indium gallium oxide (amorphous, 1 In per 5 Ga), Ga atom (bonded to 5 O; 3.96 Å from the defect) at an O vacancy with one H 2.9 Å away (charge -1; as H on metal; the missing O was bonded to 4 Ga; the metals nearest to the vacant site are Ga at 1.4 Å, Ga at 1.5 Å, Ga at 2.4 Å, Ga at 3.5 Å and Ga at 3.8 Å)
functional: HSE06 on r²SCAN geometries
remark: such values missed their lab check; a learned potential made the glass; metals trap two of the electrons, and in HSE06 such forms are almost never as stable as charge +1
⁷¹Ga quadrupole coupling C_Q (eQV_zz/h): -30.4 MHz

gallium zinc oxide (amorphous, 2 Ga per 1 Zn), Ga atom (bonded to 4 O; 3.42 Å from the defect) at an O vacancy with one H 2.8 Å away (charge -1; as H on metal; the missing O was bonded to 2 Ga and 1 Zn; the metals nearest to the vacant site are Ga at 1.5 Å, Ga at 1.5 Å, Zn at 2.6 Å, Ga at 3.5 Å and Zn at 3.5 Å)
functional: r2SCAN
remark: such values missed their lab check; a learned potential made the glass; metals trap two of the electrons
⁷¹Ga quadrupole coupling C_Q (eQV_zz/h): -21.1 MHz
ηQ: 0.62

amorphous form of Ga2O3, Ga atom (bonded to 5 O at 1.87 to 1.99 Å), defect-free quenched configuration #5
functional: r2SCAN
remark: such values missed their lab check; a learned potential made the glass
⁷¹Ga quadrupole coupling C_Q (eQV_zz/h): -7.8 MHz
ηQ: 0.24

gallium zinc oxide (amorphous, 5 Ga per 1 Zn), Ga atom (bonded to 5 O at 1.87 to 2.23 Å), defect-free quenched configuration #6
functional: HSE06 on r²SCAN geometries
remark: such values missed their lab check; a learned potential made the glass
⁷¹Ga quadrupole coupling C_Q (eQV_zz/h): -11.9 MHz

amorphous In-Ga-Zn oxide (In:Ga:Zn = 2:3:1), Ga atom (bonded to 4 O; 2.29 Å from the defect) at interstitial H (charge -1; as a hydroxyl; nearest metals Ga at 2.3 Å, Ga at 2.3 Å, Ga at 2.7 Å, In at 2.8 Å and In at 2.9 Å)
functional: r2SCAN
remark: such values missed their lab check; a learned potential made the glass; metals trap two of the electrons, and in HSE06 such forms are almost never as stable as charge +1
⁷¹Ga quadrupole coupling C_Q (eQV_zz/h): 18.0 MHz
ηQ: 0.11